GaN [P63mc], neutral N vacancy, under +4.5% of biaxial strain in the (0001) plane, 36-atom cell, N-rich
functional: DFT (LDA)
remark: doubtful: it includes the strain energy of another functional's geometry
defect formation energy: 3.96 eV

SnHfO4 [#65], neutral Sn-on-Hf antisite defect (SnHf), 24-atom supercell, elemental reference states
functional: LAK
remark: doubtful: it includes the strain energy of another functional's geometry
defect formation energy: 5.96 eV

Ta2YLaO8 [#3], neutral Y-on-Ta antisite defect (YTa) (site 2 of 2), 24-atom supercell, elemental reference states
functional: vdW-DF-cx
remark: doubtful: it includes the strain energy of another functional's geometry
defect formation energy: 3.94 eV

HfTa2C3 [Immm], neutral Ta vacancy, 30-atom cell, from the pure elements
functional: DFT (LDA)
defect formation energy: 5.79 eV

half-Heusler PbAuY, neutral Au-on-Y antisite defect (AuY), 24-atom supercell, elemental reference states
functional: WC
remark: doubtful: it includes the strain energy of another functional's geometry
defect formation energy: 3.63 eV

Nb2TaHfN4 [#25], neutral Nb-on-Hf antisite defect (NbHf), 32-atom supercell, elemental reference states
functional: DFT-PBEsol
remark: doubtful: it includes the strain energy of another functional's geometry
defect formation energy: 0.96 eV

GeSi3 [P3m1], neutral H interstitial, 48-atom cell, Si-rich
functional: DFT-PBE
remark: doubtful: it includes the strain energy of another functional's geometry
defect formation energy: 1.67 eV

Si3Ge2Sn [#44], neutral missing Ge atom (VGe) (next to 4 Si), 30-atom supercell, elemental reference states
functional: DFT-PBE
remark: doubtful: it includes the strain energy of another functional's geometry
defect formation energy: 0.73 eV

W3S5Se, neutral missing W atom (VW) (next to 4 S and 2 Se) in a sheet, 27-atom supercell, elemental reference states
functional: DFT-PBE
remark: doubtful: it includes the strain energy of another functional's geometry
defect formation energy: 6.20 eV

ordered Cs0.5K0.5HF2 [#97], neutral K-on-Cs antisite defect (KCs), biaxially strained by -1.5% in the (001) plane, supercell of 32 atoms, pure-element chemical potentials
functional: DFT (r2SCAN)
remark: doubtful: it includes the strain energy of another functional's geometry
defect formation energy: -0.35 eV

Ga2NP [#156], neutral Ga-on-P antisite defect (GaP) (site 3 of 3), 36-atom supercell, elemental reference states
functional: DFT-PBEsol
defect formation energy: 2.06 eV

ordered Ga0.5Al0.5N [#156], neutral missing N atom (VN) (site 6 of 6), 48-atom supercell, elemental reference states
functional: MACE-MPA-0 (machine-learned potential)
defect formation energy: 5.48 eV

NbWSe4 [P-6m2], neutral W-on-Nb antisite, 24-atom cell, from the pure elements
functional: PET-OMAD-S (machine-learned potential)
remark: doubtful: it includes the strain energy of another functional's geometry
defect formation energy: 0.84 eV

W2S3Se [P-3m1], neutral Se vacancy, 36-atom cell, from the pure elements
functional: DFT (LDA)
remark: doubtful: it includes the strain energy of another functional's geometry
defect formation energy: 2.92 eV

SnSi2Ge3 [#44], neutral Si-on-Sn antisite defect (SiSn), 30-atom supercell, elemental reference states
functional: DFT (r2SCAN)
remark: doubtful: it includes the strain energy of another functional's geometry
defect formation energy: -0.07 eV

β-TiCl3 [P63/mcm], neutral Ti vacancy, 24-atom cell, Ti-rich
functional: PET-OMat-S (machine-learned potential)
remark: doubtful: it includes the strain energy of another functional's geometry
defect formation energy: 2.96 eV

ordered Sn0.5Ge0.5O [#129], neutral Cu in an interstitial position (Cu_i), 32-atom supercell, elemental reference states
functional: DFT (LDA)
defect formation energy: 2.42 eV

Hf2Pt2S7Se [P1], neutral Hf interstitial, 24-atom cell, from the pure elements
functional: r²SCAN+rVV10
remark: doubtful: it includes the strain energy of another functional's geometry
defect formation energy: -2.43 eV

WMoSe2S2 [P-6m2], neutral S-on-W antisite, 24-atom cell, from the pure elements
functional: MACE-MPA-0 (machine-learned potential)
remark: doubtful: it includes the strain energy of another functional's geometry
defect formation energy: 4.86 eV

CdZn2O3 [Cmc21], neutral Cd interstitial, 24-atom cell, from the pure elements
functional: AM05
remark: doubtful: it includes the strain energy of another functional's geometry
defect formation energy: 3.39 eV

RuBr3 [#193], neutral missing Ru atom (VRu), ruthenium-rich, 24 atoms/cell
functional: PBE+D3(BJ)
defect formation energy: 1.27 eV

WTl2Cl6 [#225], neutral missing W atom (VW), 36-atom supercell, elemental reference states
functional: PET-OMat-S (machine-learned potential)
defect formation energy: 1.22 eV

CdCoAs [#129], neutral As self-interstitial (As_i), 24-atom supercell, elemental reference states
functional: MACE-MPA-0 (machine-learned potential)
defect formation energy: 2.43 eV

CuBa2O2Te [#123], neutral missing O atom (VO), 24-atom supercell, elemental reference states
functional: PBE+D3(BJ)
remark: doubtful: it includes the strain energy of another functional's geometry
defect formation energy: 2.87 eV